Simulation summary

MnCoPtGa [F-43m, no. 216], (110) slab, 8.4 Å film | DFT (PBEsol) | mean nearest-neighbour (NN) spacing 2.499 Å | separation of the film's two opposite outermost atomic planes 6.558 Å | separation of the closest pair of atoms 2.394 Å
Sc5Sb4S [I4/mmm, no. 139], (110) slab, 5.7 Å film | r2SCAN meta-GGA | mean nearest-neighbour (NN) spacing 2.780 Å | separation of the film's two opposite outermost atomic planes 3.499 Å | separation of the closest pair of atoms 2.499 Å
CoPTe [P213, no. 198], (001) slab, 8.6 Å film | r2SCAN meta-GGA | mean nearest-neighbour (NN) spacing 2.292 Å | separation of the film's two opposite outermost atomic planes 7.424 Å | separation of the closest pair of atoms 2.149 Å
La3InGe [Fmmm, no. 69], (110) slab, 5.8 Å film | r2SCAN meta-GGA | mean nearest-neighbour (NN) spacing 2.964 Å | separation of the film's two opposite outermost atomic planes 5.319 Å | separation of the closest pair of atoms 2.878 Å